{"formula": "splitting of surface-bound SiCl3N(C(CH3)(NCH3))(CH3) into surface-bound SiCl2N(C(CH3)(NCH3))(CH3) and one chlorine adatom on the NiSi(111) face terminated by both nickel and silicon", "xc": "harmonic transition-state theory on rev-vdW-DF2", "remark": "this method missed its lab check on barriers; a lower, chelated state may have been missed", "log10 of the forward rate constant in s⁻¹ (200 °C)": 5.0, "log10 of the forward rate constant in s⁻¹ (300 °C)": 6.5, "log10 of the forward rate constant in s⁻¹ (400 °C)": 7.6}
{"formula": "V_O with 2 added H near the a-Al2O3/a-InGaZnO4 interface", "case": "6.6 Å deep in a-InGaZnO4, measured from interface 2", "xc": "HSE", "remark": "one site in one model; a lower structure may be missing; the passivant doesn't stay bonded at the defect; a nearby site is lower; a lower state of another sort isn't counted; an unsure charge correction; not checked against measurements", "passivation reaction energy (negative if exothermic) exchanging atoms with H2 molecules (Fermi level at mid-gap of amorphous InGaZnO4) [eV]": -3.57}
{"formula": "gas-phase reaction AsMe2(vinyl) → AsMe2 + vinyl", "xc": "CCSD(T)//PBE0-D3(BJ)", "remark": "not checked against measurements", "bond dissociation enthalpy at 298 K [kJ/mol]": 308.7}
{"formula": "isolated neutral Zn–Sn diatomic system", "case": "lowest electronic state found, relative to the separated-atom limit", "xc": "scalar-relativistic LDA", "remark": "not checked against measurements", "interaction energy (0.3 Å apart) [eV]": 9221.7, "interaction energy (0.35 Å apart) [eV]": 6179.8, "interaction energy (0.4 Å apart) [eV]": 4333.9, "interaction energy (0.45 Å apart) [eV]": 3098.3, "interaction energy (0.5 Å apart) [eV]": 2202.5, "interaction energy (0.6 Å apart) [eV]": 1183.0}
{"formula": "melt-quenched amorphous InGaZnO4 (quench rate 270 K/ps)", "case": "In atom (neighbours O at 2.09, 2.12, 2.14, 2.25, 2.31 and 2.40 Å; nearest metal Zn at 2.99 Å; 2.75 Å from the defect) at interstitial H (charge 0; as H on metal; nearest metals Zn at 1.7 Å, Zn at 1.9 Å, In at 2.7 Å, Ga at 2.9 Å and Ga at 3.1 Å)", "xc": "r²SCAN", "remark": "a learned potential made the glass; the structure isn't a minimum in HSE06; this method's Ga and In couplings were 30 to 70% too small in two measured radicals; the isotropic part lacks core polarization; this form is never the stable one in HSE06", "isotropic ¹¹⁵In hyperfine coupling [MHz]": -56.2, "principal ¹¹⁵In hyperfine value (smallest in size) [MHz]": -54.9, "principal ¹¹⁵In hyperfine value (middle in size) [MHz]": -56.5, "principal ¹¹⁵In hyperfine value (largest in size) [MHz]": -57.3}
{"formula": "reaction of InF3 with N2H4 to form In(NH2NH)F2 and HF in the gas phase", "xc": "CCSD(T)//ωB97X-D3(BJ)", "reaction enthalpy at 298 K [kJ/mol]": 24.6}
{"formula": "the gas-phase dissociative ionization e⁻ + BMe2(O2CH) → BMe2 + O2CH⁺ (rearranged) + 2 e⁻", "xc": "ωB97M-V//ωB97X-D3(BJ)", "remark": "not checked against measurements", "thermochemical threshold energy at 0 K [eV]": 13.24}
{"formula": "regular Si-O bond near the interface of HfO2/SiO2 on Si0.75Ge0.25(001) strained to Si", "case": "0.5 Å into the amorphous SiO2 from interface 1, the upper (001) face of Si0.75Ge0.25 against SiO2, total charge 0, reaction: Si-O + NH3 → Si-NH2 + H-O", "xc": "r2SCAN + transition-state theory with a kT/h prefactor", "remark": "one path at one site in one model; the products have a lower arrangement; not checked against measurements", "log10 of the zero-point-corrected reverse rate per second (at 125 °C)": 8.9, "log10 of the zero-point-corrected reverse rate per second (at 400 °C)": 10.7}
{"formula": "clean Ru(0001)", "case": "tetrakis(dimethylamido)hafnium adsorbed on a full inhibitor layer of hexafluoroacetylacetone (enol) (bound by Hhfac → C5HO2F6* + ½ H2; 2.5 per nm²), less one molecule per cell,, cell footprint 1.57 nm²", "xc": "optB88-vdW//r2SCAN+rVV10", "remark": "not checked against measurements", "molecular adsorption energy (negative if bound) [eV]": -1.70}
{"formula": "Mo2N", "sg": "I4_1/amd, No. 141", "case": "random distribution of H on the N sublattice, 3.1 defects per 100 lattice sites, i.e. 9% of the N sublattice", "xc": "r2SCAN on PBEsol geometries", "remark": "the perfect host distorts too; even the perfect host changes shape in PBEsol, so it may not keep this structure", "rough share of the projected density of states at the Fermi level (on Mo) [%]": 96, "rough share of the projected density of states at the Fermi level (on N) [%]": 4, "rough share of the projected density of states at the Fermi level (on H) [%]": 0.0}
{"formula": "clean Si(001)-2×1", "case": "band of the Ge-Si stretch of SiH bonded to two Cl and Ge (mixed with the skeletal bend at SiH bonded to two Cl and Ge; one mode per cell) at the reacting site after the step SiH2Cl2(g) → SiHCl2* + H* (at the two atoms of one dimer (bare Ge and bare Ge)), 2.4 nm² cell", "xc": "r2SCAN+rVV10", "remark": "the product may have lower forms", "mean length of the stretching bonds [Å]": 2.357, "Cartesian force constant between the bond's two atoms (along the bond) [eV/Å²]": 9.3, "share of the named motion in the band [%]": 64}
{"formula": "wurtzite AlN with Mg on 25% of the cation sites and Zr on 25% of the cation sites", "case": "stress-free, one quasi-random Al24Mg12Zr12N48 cell", "xc": "DFT-LDA", "longitudinal sound speed along c at open circuit [km/s]": 7.61}
{"formula": "clean TiN(100) surface", "case": "reaction MoCl5 → MoCl5* (between the inhibitors) at a full inhibitor layer of benzotriazole (bound by benzotriazole → C6H4N3* + ½ H2; 5.0 per nm²), less one molecule per cell,, cell footprint 1.78 nm²", "xc": "r2SCAN+rVV10", "remark": "not checked against measurements", "reaction energy (from the separated reactants to the adsorbed products) [eV]": -1.95}
{"formula": "unimolecular gas-phase decomposition of Ru(CO)2(NH3) to Ru(CO)2 + NH3", "xc": "r2SCAN-D4//ωB97X-D3(BJ)", "remark": "not checked against measurements", "bond dissociation energy at 0 K [eV]": 1.46}
{"formula": "Ag(001)/P4mm-PbZr0.5Ti0.5O3(001)/Ag(001) junction in short circuit", "case": "17 cation planes thick, ending in PbO, ordered alloy, fcc Ag strained to fit the film, single domain", "xc": "PBEsol with a finer k-mesh on r2SCAN+rVV10 geometries", "remark": "the same calculation in HSE06 missed its lab check; an interface reacted", "electron barrier (interface that the polarization points away from) [eV]": 1.35, "electron barrier (interface that the polarization points toward) [eV]": 1.00, "hole barrier (interface that the polarization points away from) [eV]": 1.04, "hole barrier (interface that the polarization points toward) [eV]": 1.39}
{"formula": "the aqueous cleavage of the Ga-O bond of Ga(OH)2(H2O)-OGa(OH)2(H2O) (a cluster model of Ga2O3) by HF2⁻ with NH4⁺", "case": "3 further explicit waters, etchant at 1 mol/L, its parts already together, a path on which the metal first binds the new group", "xc": "r2SCAN-D4/SMD//B3LYP-D4", "remark": "this method missed its lab check; includes the metal's uptake of water; the metal may hold too few waters; forms with a further bridge, which can be much lower, were left out", "Gibbs energy of the reactant complex relative to the separated reactants (25 °C) [kJ/mol]": -25.0, "Gibbs energy of the first transition state relative to the separated reactants (Ga-F forms, 25 °C) [kJ/mol]": -0.5, "Gibbs energy of the first intermediate relative to the separated reactants (with the bond whole and a new group other than water on the metal, 25 °C) [kJ/mol]": -28.5, "Gibbs energy of the second transition state relative to the separated reactants (Ga-F forms, 25 °C) [kJ/mol]": -12.5, "Gibbs energy of the second intermediate relative to the separated reactants (with the bond whole and a new group other than water on the metal, 25 °C) [kJ/mol]": -53.7, "Gibbs energy of the third transition state relative to the separated reactants (Ga-O breaks, 25 °C) [kJ/mol]": -23.2}